Computed values

hexagonal NbB2, biaxially strained by +3.6% in the (10-10) plane
functional: MACE-MPA-0 (machine-learned potential)
strain energy E_s: 42.79 meV per atom
mean in-plane stress σ_∥ (positive = tensile): 19.49 GPa

trigonal Cd2SrAs2 (P-3m1), uniaxially strained by +1.6% along [0001]
functional: TPSS
strain energy E_s: 1.349 meV per atom
σ (uniaxial, tension positive): 1.060 GPa

RhSb2 (P21/c), -1.2% uniaxial strain along [100]
functional: PET-MAD-S 1.6 (machine-learned potential)
strain energy E_s: 1.494 meV per atom
σ (uniaxial, tension positive): -1.782 GPa

delafossite AlAgO2 (R-3m), -2.4% uniaxial deformation along [1-100], cell otherwise fixed
functional: LDA
strain energy E_s: 6.579 meV per atom
σ (uniaxial, tension positive): -8.514 GPa

Hf3ZrC2 (Pm), +2% uniaxial strain along [010]
functional: r²SCAN
strain energy E_s: 4.495 meV per atom
σ (uniaxial, tension positive): 4.222 GPa

rhombohedral ZnCN2 (R-3m), uniaxially strained by -2% along [1-100]
functional: rev-vdW-DF2
strain energy E_s: 1.627 meV per atom
σ (uniaxial, tension positive): -2.358 GPa

tetragonal Cu2AgI4 (P-42m), biaxially strained by +1% in the (110) plane
functional: MACE-MPA-0 (machine-learned potential)
strain energy E_s: 0.700 meV per atom
mean in-plane stress σ_∥ (positive = tensile): 0.327 GPa

cubic BaZrO3 (Pm-3m), -2% biaxial strain in the (110) plane
functional: rigid-ion Morse (force field)
strain energy E_s: 13.39 meV per atom
mean in-plane stress σ_∥ (positive = tensile): -7.520 GPa

rhombohedral GeBi6Te10 (R-3m), biaxially strained by -1.2% in the (0001) plane
functional: r2SCAN+D3(BJ)
strain energy E_s: 2.224 meV per atom
mean in-plane stress σ_∥ (positive = tensile): -0.862 GPa

trigonal MnCo (P3m1), under biaxial strain of +2.4% in the (10-10) plane, other dimensions fixed
functional: MEAM (force field)
strain energy E_s: 14.57 meV per atom
mean in-plane stress σ_∥ (positive = tensile): 7.870 GPa

Hg4Zn3Se2Te5 (R3m), +1.5% shear strain between [1-100] and [0001]
functional: Stillinger-Weber (force field)
strain energy E_s: 0.348 meV per atom
stress in shear: 0.249 GPa

tetragonal Al5Co4Mo (P4/mmm), biaxially strained by +2.4% in the (001) plane
functional: PBEsol
remark: doubtful
strain energy E_s: 12.27 meV per atom

PdIn (Pm-3m), +3% biaxial strain in the (111) plane, other dimensions held
functional: PET-OMAD-S (machine-learned potential)
strain energy E_s: 25.01 meV per atom
mean in-plane stress σ_∥ (positive = tensile): 7.182 GPa

Cd5Se4Te (R3m), +1% biaxial strain in the (11-20) plane, other dimensions held
functional: r²SCAN
strain energy E_s: 1.595 meV per atom
mean in-plane stress σ_∥ (positive = tensile): 1.068 GPa

orthorhombic AlZn5Ag2 (Pbam), under biaxial strain of +3% in the (010) plane, other dimensions fixed
functional: SevenNet-l3i5 (machine-learned potential)
strain energy E_s: 12.57 meV per atom
mean in-plane stress σ_∥ (positive = tensile): 3.853 GPa

rhombohedral HfPbS3 (R-3), +2.25% [11-20]/[0001] shear strain
functional: SevenNet-l3i5 (machine-learned potential)
strain energy E_s: 0.551 meV per atom
stress in shear: 0.309 GPa

tetragonal Al2CuCo (I4/mmm), uniaxially strained by +2% along [110]
functional: PET-OMAD-S (machine-learned potential)
strain energy E_s: 1.050 meV per atom
σ (uniaxial, tension positive): 1.348 GPa

rhombohedral Ta5C3P2 (R-3m), uniaxially strained by -3% along [0001]
functional: PET-OMat-S (machine-learned potential)
strain energy E_s: 9.136 meV per atom
σ (uniaxial, tension positive): -7.952 GPa

monoclinic Ni5Co (C2/m), biaxially strained by +1% in the (001) plane
functional: PET-OMat-S (machine-learned potential)
strain energy E_s: 2.735 meV per atom
mean in-plane stress σ_∥ (positive = tensile): 3.968 GPa

A15 SnV3, biaxially strained by -1.5% in the (111) plane
functional: CHGNet 0.3.0 (machine-learned potential)
strain energy E_s: 2.422 meV per atom
mean in-plane stress σ_∥ (positive = tensile): -1.766 GPa

rhombohedral Al6C3N2 (R-3m), uniaxially strained by +1% along [1-100]
functional: r²SCAN
strain energy E_s: 0.858 meV per atom
σ (uniaxial, tension positive): 2.748 GPa

rhombohedral AgCo (R-3m), under biaxial strain of +1.6% in the (0001) plane, other dimensions fixed
functional: EAM (force field)
strain energy E_s: 7.780 meV per atom
mean in-plane stress σ_∥ (positive = tensile): 5.252 GPa

cubic LaAgRb2Cl6 (Fm-3m), biaxially strained by +1.5% in the (110) plane
functional: r²SCAN
strain energy E_s: 0.757 meV per atom
mean in-plane stress σ_∥ (positive = tensile): 0.312 GPa

orthorhombic Al3Co4Ge (Pmmm), uniaxially strained by -3% along [001]
functional: PET-OMat-S (machine-learned potential)
strain energy E_s: 4.554 meV per atom
σ (uniaxial, tension positive): -4.008 GPa